Simulation summary

Al₆CuNiPt₂(11-20) surface in P3m1, film thickness 8.3 Å / LDA (remark: doubtful: it includes the strain energy of another functional's geometry) / surface formation energy: 1.8 J/m2
MoDyB₄(010) surface in Pbam, film thickness 11.6 Å / PBEsol / surface formation energy: 2.9 J/m2
aluminium (Al) in R-3m, (10-10)-oriented surface, film thickness 10.7 Å / PET-OMat-S (machine-learned potential) / surface formation energy: 0.8 J/m2; vs expt.: Al (Fm-3m): mean surface energy 1.08 J/m² (at the melting point)
cesium magnesium triiodide (CsMgI₃) in P6₃/mmc, (10-10)-oriented surface, film thickness 21.1 Å / PBEsol / surface formation energy: 0.1 J/m2
Zr3Cr2N5 in C2/m, (100) surface, 17.5 Å film / HSE12s (remark: doubtful: it includes the strain energy of another functional's geometry) / surface formation energy: 1.8 J/m2
MoTaO₄(100) surface in Cmmm, film thickness 13.9 Å / PBEsol / surface formation energy: 1.0 J/m2
PtAu in Cmmm, (100) surface, 8.3 Å film / LDA / surface formation energy: 2.5 J/m2
Sn₂Nb(100) surface in I4/mmm, film thickness 3.6 Å / HSEsol (remark: doubtful: it includes the strain energy of another functional's geometry) / surface formation energy: 1.5 J/m2
RuY₆Sb₂(10-10) surface in P-62m, film thickness 7.0 Å / WC (remark: doubtful: it includes the strain energy of another functional's geometry) / surface formation energy: 1.1 J/m2
Tl₅LaS₄(100) surface in C2/m, film thickness 16.6 Å / r2SCAN+rVV10+SOC (remark: doubtful: it includes the strain energy of another functional's geometry) / surface formation energy: 0.2 J/m2
Cu₂CaS₂(11-20) surface in P-3m1, film thickness 11.5 Å / HSE06 / surface formation energy: 0.6 J/m2
Al₂SiTe(110) surface in I-42d, film thickness 10.5 Å / r2SCAN+SOC (remark: doubtful: it includes the strain energy of another functional's geometry) / surface formation energy: 0.7 J/m2
LaIrZn in Pnma, (001) surface, 12.3 Å film / r2SCAN / surface formation energy: 1.2 J/m2
LaY4Al2 in R-3m, (10-11) surface, 13.5 Å film / PET-OMat-S (machine-learned potential) / surface formation energy: 0.8 J/m2
Rh₄MgGe₆(001) surface in I-42m, film thickness 13.6 Å / PBEsol / surface formation energy: 1.4 J/m2
Rh₄YGe₂(001) surface in P4₂/mnm, film thickness 9.6 Å / optB88-vdW (remark: doubtful: it includes the strain energy of another functional's geometry) / surface formation energy: 2.0 J/m2
CrV₈(100) surface in I4/mmm, film thickness 13.3 Å / PBEsol / surface formation energy: 2.7 J/m2
Fe2NiP in I-4, (100) surface, 8.9 Å film / r2SCAN / surface formation energy: 1.9 J/m2
Al₃Ga₂As₃Sb₂(100) surface in Imm2, film thickness 4.1 Å / r2SCAN / surface formation energy: 0.6 J/m2
SnZn₅Sc₆(010) surface in Cmmm, film thickness 7.1 Å / PET-MAD-S 1.6 (machine-learned potential) / surface formation energy: 1.6 J/m2
La2RhSn4 in Amm2, (010) surface, 9.2 Å film / HSE06 (remark: doubtful: it includes the strain energy of another functional's geometry) / surface formation energy: 1.1 J/m2
BiAsSe(110) surface in Pnma, film thickness 7.0 Å / r2SCAN / surface formation energy: 0.4 J/m2
Al₄CuAg(11-20) surface in P3m1, film thickness 5.7 Å / PBEsol (remark: doubtful: the cells may differ in a second way, such as a distortion that only some of them made, so their differences needn't come from the stated change) / surface formation energy: 1.1 J/m2
ZnGaAsS in R3m, (11-20) surface, 9.8 Å film / PET-OMAD-S (machine-learned potential) / surface formation energy: 0.5 J/m2